Within HSE06 hybrid DFT, MgSn7Nb8O28 (C2, #5) is found to have a calculated band gap with spin-orbit coupling of 3.51 eV, a density of 4.99 g/cm³ and an energy above competing phases of 107 meV/atom. GeSi7O16 (P3121) was studied in HSE06 hybrid DFT, where its calculated band gap with spin-orbit coupling equals 7.24 eV, its density equals 2.76 g/cm³ and its energy above competing phases equals 15 meV/atom. BiGa31O48 (P1, #1) was studied in r2SCANh, where its calculated band gap with spin-orbit coupling equals 2.66 eV, its density equals 6.88 g/cm³ and its energy above competing phases equals 107 meV/atom. Within HSE06+D3, InSb15Br48 (Cm, #8) is found to have a calculated band gap with spin-orbit coupling of 2.98 eV, a density of 4.66 g/cm³ and an energy above competing phases of 23 meV/atom. Within HSE06 hybrid DFT, HgCd24Be7O32 (Cm, #8) is found to have a calculated band gap with spin-orbit coupling of 1.62 eV, a density of 6.65 g/cm³ and an energy above competing phases of 87 meV/atom. Within r2SCANh, YAl7Te16O44 (P1, #1) is found to have a calculated band gap with spin-orbit coupling of 4.06 eV, a density of 5.00 g/cm³ and an energy above competing phases of 24 meV/atom. CaMg7Ga16Si8As32 (I-42m, #121) was studied in r2SCANh, where its calculated band gap with spin-orbit coupling equals 1.54 eV, its density equals 4.42 g/cm³ and its energy above competing phases equals 38 meV/atom. Within r2SCANh, Hf7Zr(CN2)4N8 (P3m1) is found to have a calculated band gap with spin-orbit coupling of 3.38 eV, a density of 7.79 g/cm³ and an energy above competing phases of 0 meV/atom. BiSc15Mo8O48 (Fmm2, #42) was studied in HSEsol, where its calculated band gap with spin-orbit coupling equals 2.48 eV, its density equals 4.84 g/cm³ and its energy above competing phases equals 70 meV/atom. Within HSE06+D3, B32AsN31 (Imm2, #44) is found to have a calculated band gap with spin-orbit coupling of 4.10 eV, a density of 2.45 g/cm³ and an energy above competing phases of 124 meV/atom. Within HSEsol, NdIn3Al8Sb12 (P1, #1) (remark: 4f levels left out) is found to have a calculated band gap with spin-orbit coupling of 1.42 eV. BiSc16In15O48 (R3) was studied in r2SCANh, where its calculated band gap with spin-orbit coupling equals 3.60 eV, its density equals 5.81 g/cm³ and its energy above competing phases equals 44 meV/atom. Within r2SCANh, MgHg15Cd16O32 (C2/m, #12) is found to have a calculated band gap with spin-orbit coupling of 1.86 eV, a density of 9.19 g/cm³ and an energy above competing phases of 39 meV/atom. Within HSE06 hybrid DFT, TlGa32Al15O72 (P3, #143) is found to have a calculated band gap with spin-orbit coupling of 4.88 eV. Within HSE06 hybrid DFT, Ba16HfZr3Ti12O48 (I4mm) is found to have a calculated band gap with spin-orbit coupling of 3.59 eV, a density of 6.26 g/cm³ and an energy above competing phases of 7 meV/atom. Sr8Mn4SnGe7O4S24 (Cm) was studied in HSE06 hybrid DFT, where its calculated band gap with spin-orbit coupling equals 3.36 eV. Within HSE06 hybrid DFT, Cu9In11Se20 (I-4, #82) is found to have a calculated band gap with spin-orbit coupling of 0.35 eV. Within HSE06 hybrid DFT, Pb5ZrTi4O15 (Cmm2, #35) is found to have a calculated band gap with spin-orbit coupling of 3.17 eV. Within HSE06 hybrid DFT, W18Se35S (P3m1, #156) is found to have a calculated band gap with spin-orbit coupling of 1.41 eV. Within r2SCANh, Sr7MgTa16O48 (Cm, #8) is found to have a calculated band gap with spin-orbit coupling of 4.73 eV, a density of 7.61 g/cm³ and an energy above competing phases of 19 meV/atom. Within HSE06 hybrid DFT, Ba8Bi16O47S (Cm, #8) is found to have a calculated band gap with spin-orbit coupling of 2.19 eV. Within HSE06 hybrid DFT, Sr7ZnTa32O88 (P312, #149) is found to have a calculated band gap with spin-orbit coupling of 4.78 eV. Within r2SCANh, LuY17Ir6O36 (P1, #1) is found to have a calculated band gap with spin-orbit coupling of 3.34 eV, a density of 6.96 g/cm³ and an energy above competing phases of 57 meV/atom. Ag8Ga7SbTe8S8 (P1, #1) was studied in HSEsol, where its calculated band gap with spin-orbit coupling equals 1.51 eV, its density equals 5.63 g/cm³ and its energy above competing phases equals 58 meV/atom.